Calculations on SrMnRuAs2 [P4/nmm] with r²SCAN yield a V/N of 21.0 Å³ per atom.
Calculations on orthorhombic NbNF [Pmmn, no. 59] with r2SCAN+rVV10 yield a calculated VBM–CBM gap of 0.00 eV.
With r2SCAN+U, we obtain for monoclinic Ac2NiCrO6 [C2/m, no. 12] a V/N of 12.3 Å³ per atom.
With PBE0, we obtain for rhombohedral NaTl2InF6 [R3, no. 146] a calculated E_g^dir of 6.14 eV, a mass per unit volume of 5.86 g/cc and a formation energy ΔE_cp relative to the most competing phases of 46 meV per atom.
Calculations on orthorhombic Ta3MoB8 [Fmmm, no. 69] with r²SCAN yield a mass per unit volume of 11.13 g/cc, a formation energy ΔE_cp relative to the most competing phases of 97 meV per atom, a cohesive energy E_c of 7.17 eV/atom and a total density of states (TDOS) at E_F of 0.28 per eV per atom.
With PBEsol, harmonic, we obtain for tetragonal Li3AlP2 [I-42d, no. 122] a PBEsol frequency of the lowest zone-center optical mode (imaginary given as negative) of 178 cm^-1, a highest Γ-point phonon frequency without LO-TO splitting (PBEsol) of 486 cm^-1, a lowest cell-doubling zone-boundary phonon frequency from PBEsol (imaginary frequencies given as negative) of 121 cm^-1, a largest imaginary phonon frequency from PBEsol (shown as negative, 0 if none) of 0 cm^-1, an ω_max (PBEsol phonons) of 486 cm^-1 and a centroid of the PBEsol phonon density of states of 304 cm^-1.
With r2SCAN+rVV10, we obtain for orthorhombic NiPdPt2S4 [Cmmm, no. 65] a total magnetic moment per atom of 0.00 μ_B/atom.
With r²SCAN, we obtain for tetragonal WFe4CoAl4 [P4/mmm, no. 123] a ΔH_f of -0.22 eV/atom.
Calculations on monoclinic NaLiFe2F6 [Pc, no. 7] with r²SCAN yield a mass per unit volume of 3.66 g/cc, a formation energy ΔE_cp relative to the most competing phases of 58 meV per atom and a cohesive energy E_c of 4.35 eV/atom.
With r²SCAN, we obtain for tetragonal LiNbMoO6 [P-42_1m, no. 113] a mass per unit volume of 4.80 g/cc, a formation energy ΔE_cp relative to the most competing phases of 7 meV per atom and a cohesive energy E_c of 5.89 eV/atom.
With r2SCAN+rVV10, we obtain for K2CuNbS4 [Fddd] a mass per unit volume of 2.94 g/cc, a formation energy ΔE_cp relative to the most competing phases of -5 meV per atom and a cohesive energy E_c of 4.36 eV/atom.
Calculations on tetragonal Cr2NiP [I-4, no. 82] with r²SCAN yield a calculated VBM–CBM gap of 0.00 eV.
Calculations on cubic K2HfI6 [Fm-3m, no. 225] with r2SCAN+rVV10 yield a V/N of 41.3 Å³ per atom.
With r2SCAN+rVV10, we obtain for monoclinic Ta4SiSb2I2 [C2/m, no. 12] a calculated VBM–CBM gap of 0.00 eV.
Calculations on Cs2TlNiO4 [I-4] with r2SCAN+U yield a ΔH_f of -1.12 eV/atom.
With PET-MAD corrected by r2SCAN, by classical dynamics, we obtain for cubic CsAgH2 [Fd-3m, no. 227] (element: H, temperature: 400, vacancies: 2) a base-10 logarithm of the hydrogen tracer diffusivity D* (or its upper bound) at 400 K and 2% vacancies on the H sublattice, by MD using a DFT-corrected machine-learning potential of -6.99 cm²/s, a log₁₀ H-ion conductivity (or upper bound) at 400 K with 2% H vacancies from MD with a DFT-corrected potential of -1.74 S/cm and an activation energy for H diffusion with 2% H vacancies from MD with a DFT-corrected potential of 0.24 eV.